Simulation summary

triclinic C8H8OS2 (P-1, triclinic), (001)-plane biaxial strain: +1.5% / rVV10 (remark: doubtful) / hole effective mass (harmonic mean over directions): 4.687 mₑ
HfZr2TiO8 (C222), -3% biaxial strain in the (010) plane / GGA-PBEsol (remark: without LO-TO splitting) / maximum zone-center phonon frequency (no LO-TO splitting): 854 cm^-1